Simulation summary

Task: estimate the PBE0@PBE result for AlAsO4 (I-4).
Answer: calculated largest gap near EF 7.163 eV and calculated E_gap (HOMO-LUMO) 7.163 eV

Q: What does HSE06 give for lead substituting for yttrium (Pb_Y) in Na3CaYSe4 (P-43m, cubic) (1 in every 4 substituted)?
A: The calculated largest gap near EF is 2.681 eV, the calculated E_gap (HOMO-LUMO) is 0.795 eV, the M_tot per cell is 1 Bohr magnetons and the largest local spin magnetic moment μ_spin is 0.124 Bohr magnetons.